Computed values

| crystal | case | method | remark | result |
|---|---|---|---|---|
| amorphous indium gallium zinc oxide with an atomic ratio of In:Ga:Zn = 1:1:2 | O atom (bonded to 1 Ga and 3 Zn; 2.56 Å from the defect) at an O vacancy holding two H (charge 0; as two H on metals; the missing O was bonded to 2 In and 2 Zn; nearest metals Zn at 1.8 Å, In at 2.2 Å, In at 2.4 Å, Zn at 2.6 Å and Ga at 3.3 Å) | HSE06 on r2SCAN geometries | such values missed their lab check; a learned potential made the glass | quadrupole coupling C_Q of ¹⁷O 2.44 MHz |
| amorphous In-Ga-O with In:Ga = 1:1 | O atom (bonded to 1 In and 3 Ga at 1.85 to 2.42 Å), quenched structure 5, no defects | DFT (r2SCAN) | such values missed their lab check; a learned potential made the glass | quadrupole coupling C_Q of ¹⁷O 3.49 MHz; field-gradient asymmetry η 0.36 |
| amorphous indium gallium zinc oxide with an atomic ratio of In:Ga:Zn = 5:1:3 | O atom (bonded to 2 In and 2 Zn; 3.86 Å from the defect) at an O vacancy holding one H (charge -1; as H on metal; the missing O was bonded to 4 In; nearest metals In at 1.7 Å, In at 1.8 Å, In at 2.2 Å, In at 2.4 Å and Zn at 3.2 Å) | DFT (r2SCAN) | such values missed their lab check; a learned potential made the glass; it may ionize in a larger cell; metals trap two of the electrons, and in HSE06 such forms are almost never as stable as charge +1 | quadrupole coupling C_Q of ¹⁷O 2.82 MHz; field-gradient asymmetry η 0.47 |
| amorphous indium gallium zinc oxide with an atomic ratio of In:Ga:Zn = 1:2:1 | O atom (bonded to 2 In and 2 Ga at 2.00 to 2.30 Å), quenched structure 8, no defects | DFT (r2SCAN) | such values missed their lab check; a learned potential made the glass | quadrupole coupling C_Q of ¹⁷O 2.74 MHz; field-gradient asymmetry η 0.26 |
| amorphous indium gallium zinc oxide with an atomic ratio of In:Ga:Zn = 3:2:1 | O atom (bonded to 2 In and 1 Ga; to 3 In and 1 Ga without the defect; 3.83 Å from the defect) at an O vacancy holding one H (charge -1; as H on metal; the missing O was bonded to 2 In and 2 Ga; nearest metals Ga at 1.6 Å, Ga at 1.7 Å, In at 2.5 Å, In at 2.9 Å and In at 3.5 Å) | HSE06 on r2SCAN geometries | such values missed their lab check; a learned potential made the glass; metals trap two of the electrons, and in HSE06 such forms are almost never as stable as charge +1; includes a lasting rearrangement of the glass | quadrupole coupling C_Q of ¹⁷O 5.32 MHz |
| amorphous In-Ga oxide (In:Ga = 2:1) | O atom (bonded to 2 In and 1 Ga; 2.32 Å from the defect) at interstitial H (charge +1; as a hydroxyl; nearest metals In at 2.4 Å, In at 2.4 Å, In at 3.0 Å, Ga at 3.1 Å and Ga at 3.1 Å) | LAK on r2SCAN geometries | such values missed their lab check; a learned potential made the glass | quadrupole coupling C_Q of ¹⁷O 4.74 MHz |
| amorphous InGaZnO4 | O atom (bonded to 1 In, 1 Ga and 1 Zn; 2.53 Å from the defect) at an O vacancy holding one H (charge -1; as H on metal; the missing O was bonded to 1 In and 2 Ga; nearest metals Ga at 1.7 Å, Ga at 1.8 Å, In at 2.4 Å, Zn at 2.8 Å and Zn at 3.2 Å) | HSE06 on r2SCAN geometries | such values missed their lab check; a learned potential made the glass; metals trap two of the electrons, and in HSE06 such forms are almost never as stable as charge +1 | quadrupole coupling C_Q of ¹⁷O 5.25 MHz |
| amorphous In-Ga-Zn oxide (In:Ga:Zn = 10:1:1) | O atom (bonded to 4 In at 2.06 to 2.58 Å), defect-free, quenched sample 5 | HSE06 on r2SCAN geometries | such values missed their lab check; a learned potential made the glass | quadrupole coupling C_Q of ¹⁷O -1.37 MHz |